Computed values

oxygen vacancy with incorporated nitrogen near the interface of amorphous SiO2 on amorphous InGaZnO4, model 2, d_int = 1.3 Å (in a-InGaZnO4, from interface #2)
functional: r2SCAN meta-GGA
remark: one site in one model; a lower structure may be missing; the passivant doesn't stay bonded at the defect; includes a wider rearrangement of the stack; an unsure charge correction; not checked against measurements
binding energy (positive if bound) relative to a free N atom (Fermi level at the VBM of amorphous InGaZnO4): 3.27 eV

oxygen-vacancy–nitrogen complex near the interface of an amorphous Al2O3 film on amorphous InGa3Zn2O8, d_int = 4.9 Å (in a-InGa3Zn2O8, from interface #1)
functional: r2SCAN meta-GGA
remark: one site in one model; a lower structure may be missing; a lower electronic state wasn't relaxed; includes a wider rearrangement of the stack; not checked against measurements
binding energy (positive if bound) relative to a free N atom (Fermi level at the VBM of amorphous InGa3Zn2O8): 3.03 eV